DFT results

crystal  system  functional  remark  O 1s binding energy shift in the initial-state approximation, relative to the O mean in the pristine film [eV]  change in the atom's initial-state O 1s binding energy on introducing the defect [eV]
non-crystalline InGaZnO₄ formed by cooling at 3 kelvin per picosecond  O atom (bonded to 1 In, 1 Ga and 1 Zn; 2.68 Å from the defect) at an O vacancy holding two H (charge 0; as two H on metals; the missing O was bonded to 3 In and 1 Zn; nearest metals Zn at 1.9 Å, In at 2.2 Å, In at 2.2 Å, In at 2.3 Å and Ga at 3.1 Å)  r2SCAN  not checked against measurements; a learned potential made the glass; with the core hole its sign may differ  -0.15  -0.01